Compound  Space group  Functional  Heat of formation [eV atom⁻¹]
Ti5Sn4  P63/mcm  r2SCAN  -0.4